Computed values

Compound  Case  Functional  Remark  Result
tricarbonyl(1,3-cyclohexadiene)ruthenium adsorbed on Ru(0001), with a quarter layer of O in hcp hollows (2×2)  coverage 0.99 per nm², intact  rev-vdW-DF2  -  d(Ru_ads–Ru_surf), shortest 2.73 angstrom
an intermediate of the gas-phase ligand exchange TiBr4 + AlH3 → TiHBr3 + AlH2Br  singlet, with both the old and the new bonds  PW6B95-D3(BJ)//ωB97X-D3(BJ)  not checked against measurements  H(298 K) − ΣH(free reactants, 298 K) -82.0 kJ mol⁻¹
amorphous indium gallium zinc oxide with an atomic ratio of In:Ga:Zn = 1:1:4  O atom (neighbours Zn at 1.95 Å (which has 4 O), Zn at 1.97 Å (3 O), Zn at 2.00 Å (4 O), In at 2.30 Å (5 O); 1.88 Å from the defect) at an O vacancy (charge +2; the missing O was bonded to 1 In and 3 Zn; nearest metals In at 2.0 Å, Zn at 2.4 Å, Zn at 2.4 Å, Zn at 2.5 Å and Zn at 3.1 Å)  r²SCAN with a full core hole  such values missed their lab check; a learned potential made the glass  defect-induced shift of the same atom's O K-edge onset -0.27 eV; O K-edge absorption centroid shift relative to the same atom without the defect 0.00 eV
pristine (-111) facet of m-HfO2  surface Hf atom (bonded to 6 O, and to N of the adsorbate; 1.4 Å below the adsorbate-free surface's top heavy atom; one of 2 alike) beside intact adsorbed N2H4, coverage 0.76 per nm²  r²SCAN ΔSCF on r²SCAN+rVV10 geometries  its lab check passed, but had no case like this; its calibration, in a metal, may not carry over; less sure for a transition metal in a compound  Hf 4f7/2 core-level binding energy (CLBE, from the surface's pre-adsorption vacuum level, aligned to one measured peak) 21.66 eV
gaseous GeCl3(OtBu)  name: (tert-butoxy)trichlorogermane  ωB97M-V//ωB97X-D3(BJ)  -  anion energy change on optimisation from the neutral molecule's geometry -1.47 eV
the gas-phase reaction AlH2(SiH3) → AlH2 + SiH3  -  CCSD(T)//PBE0-D3(BJ)  not checked against measurements  bond dissociation enthalpy (BDE) at 298 K 290.7 kJ mol⁻¹
electron-attachment-induced cleavage of vapor-phase TiCl2(OH) into neutral TiCl(OH) and the atomic chlorine anion  -  CCSD(T)//ωB97X-D3(BJ)  not checked against measurements  thermochemical threshold at 0 K 1.25 eV
gas-phase dissociative ionization e⁻ + ZrCpF3 → ZrCpF2 + F⁺ + 2 e⁻  -  PBE0-D3(BJ)//ωB97X-D3(BJ)  not checked against measurements  thermochemical threshold at 0 K 23.72 eV
an N vacancy near the interface of h-BN on monolayer MoS2  1.8 Å into the h-BN from interface 1, total charge +2, reaction: H in the N vacancy → the vacancy + H on a nearby anion  r²SCAN+rVV10 + harmonic transition-state theory  one path at one site in one model; more than one step, with one saddle converged; only H's modes are counted; no tunnelling; not checked against measurements  deuterium kinetic isotope effect (k_H/k_D) on the forward rate constant at 125 °C 2.1; deuterium kinetic isotope effect (k_H/k_D) on the forward rate constant at 400 °C 1.6; reverse-rate isotope ratio, H over D, at T = 125 °C 4.7; reverse-rate isotope ratio, H over D, at T = 400 °C 2.4
otherwise H-terminated Si(110)  reaction SiH2Cl* → SiH* + HCl(g) (elimination from an adsorbed fragment; the group's Cl leaves with one of its own H atoms) at two bonded surface atoms (Ge-SiH2Cl and Ge-H), 1.25 nm² cell  ωB97M-V//r²SCAN+rVV10 with a CCSD(T) cluster correction  not checked against measurements  activation barrier 3.11 eV; E_b,rev referenced to the adsorbed products 0.21 eV; overall energy barrier including desorption (largest rise from any state to a later one) 3.11 eV
the gas-phase abstraction Ru(chd)(CO)3 + H → Ru(cyclo[CH2CHCHCHCHCH])(CO)3 + H2  chd: 1,3-cyclohexadiene  PW6B95-D3(BJ)//ωB97X-D3(BJ)  the same calculation in ωB97M-V missed its lab check on transition metals' reaction enthalpies  ΔH_rxn at 298 K -76.1 kJ mol⁻¹
Σ5 (310)[001] symmetric tilt grain boundary in fcc Cu  pulled along its normal at 0 K with the lateral lattice held, 40-site bicrystal 3.6 Å across at its narrowest with boundaries 12 Å apart, 450 eV cutoff, strain counted from the clean bicrystal's length  r2SCAN  -  distance between the Cu-Cu neighbours that the load stretches most (at the highest stress) 4.15 Å; radius of the largest void, to the nearest nucleus (at the highest stress) 2.2 Å; largest lateral slip between neighbouring atoms (at the highest stress) 0.2 Å